First-principles data

cubic MgHfCuAu in F-43m was studied in r²SCAN, where its states at the Fermi level equals 0.43 per eV per atom.
Within r²SCAN+rVV10, hexagonal LaPtSb in P63/mmc is found to have a resistivity times mean free path along worst axis of 126 ×10⁻¹⁶ Ω m².
Within r²SCAN, orthorhombic BaPdSn4 in Cmcm is found to have a states at the Fermi level per eV per atom of its element (Ba 5d) of 0.32, a states at the Fermi level per eV per atom of its element (Pd 4d) of 0.22, a states at the Fermi level per eV per atom of its element (Sn 5s) of 0.088 and a states at the Fermi level per eV per atom of its element (Sn 5p) of 0.45.
Within r²SCAN, orthorhombic Nd3EuO4Cl4 in Pmm2 is found to have a nearest neighbours (Eu–O) of 2.29 Å, a nearest neighbours (Nd–O) of 2.34 Å, a nearest neighbours (Nd–Cl) of 3.10 Å and a nearest neighbours (Eu–Cl) of 3.14 Å.